Computed values

## a-InGaZnO4, metal with a share of the trapped electrons at an O vacancy holding one H (charge -1; with two electrons trapped on metals)
HSE06 ΔSCF on r²SCAN geometries results
remark: not checked against measurements; a learned potential made the glass; without the cell's charged background, about 0.2 eV higher per unit of positive charge; some sites may ionize in a larger cell; some sites include a lasting rearrangement of the glass; most sites are probably less stable than at charge +1
avg. ΔBE(Zn 2p) (27 Zn sites, vs. mean Zn BE of the defect-free film): -0.13 eV
ΔEB(Zn 2p) relative to the Zn average in the defect-free film (minimum of 27 Zn sites): -0.58 eV
Zn 2p core-level shift (CLS) from the mean Zn 2p BE of the defect-free film, maximum across the 27 sites that are Zn: 0.47 eV
Zn 2p XPS binding energy shift from the zinc average of the defect-free film, mean of the 5 sites coordinated to 2 O and 1 H: 0.16 eV
site-averaged Zn 2p CLS in 3-fold oxygen coordination (15 sites, site BE minus mean Zn BE in the defect-free film): -0.20 eV
site-averaged Zn 2p CLS in 4-fold oxygen coordination (5 sites, site BE minus mean Zn BE in the defect-free film): -0.36 eV

## amorphous Ga-Zn-O with Ga:Zn = 1:2, Zn atom (with a share of the trapped electrons; neighbours O at 1.99, 2.03 and 2.10 Å; nearest metal Zn at 2.64 Å; 2.45 Å from the defect) at interstitial H (charge -1; as a hydroxyl; nearest metals Zn at 2.4 Å, Zn at 2.6 Å, Zn at 2.6 Å, Zn at 2.6 Å and Zn at 2.7 Å)
r²SCAN ΔSCF results
remark: not checked against measurements; a learned potential made the glass; metals trap two of the electrons, and in HSE06 such forms are almost never as stable as charge +1; includes a lasting rearrangement of the glass; without the cell's charged background, about 0.2 eV higher per unit of positive charge
ΔEB(Zn 2p) with respect to the pristine-film Zn average: 0.04 eV